Simulation summary

Rh-on-Rh(111) thermal ALD with (C2H5C5H4)Rh(CO)2 dosed before CH3CH2OH in each cycle, doses: 10 Pa for 2 s then 100 Pa for 10 s, with 5 s purges | a mean-field microkinetic model on optB88-vdW//rev-vdW-DF2 (worse than guessing on published processes) (remark: this model missed its lab check; the model has no sink for the precursor's carbon, so any that stays limits growth; self-limited growth, with solid C favoured; not yet steady) | net Rh GPC at 300 °C 0.19 atoms/nm²